r²SCAN+D4 gives a neutral Ga-on-In antisite in InGa3P4 (space group P-4m2) (32-atom cell, from the pure elements) a formation energy of -0.4 eV.